Computed values

compound  symmetry  system  theory  remark  result
hexagonal Pd₂Si  -  dilute point defect B(Si)  r2SCAN meta-GGA  with a chemical potential of -1.28 eV for the replaced atom  E_sol relative to the pure solute element 0.50 eV
Ca2HfZrO6  P21/c  O vacancy, site 4e at 0.35 0.04 0.25, in the growth that favours it most  r²SCAN with HSE06 band edges  further charges may be stable  formation energy in the +2 charge state with the Fermi level at the valence band maximum -6.62 eV; formation energy in the +1 charge state with the Fermi level at the valence band maximum -3.05 eV; formation energy in the 0 charge state with the Fermi level at the valence band maximum 1.48 eV
(0001)-oriented Li₈PtO₆ surface  R3̄  3 Li termination above 3 O, from the bulk band edges  HSE06 hybrid DFT  -  conduction band minimum below the vacuum level 0.02 eV
MgCd4Te5  R3m  Li on Cd's site, site 3a at 0 0 0.4, in the growth that favours it most  r²SCAN+rVV10 with HSE06 band edges  further charges may be stable  formation energy in the +1 charge state with the Fermi level at the valence band maximum 1.39 eV; formation energy in the -1 charge state with the Fermi level at the valence band maximum 1.10 eV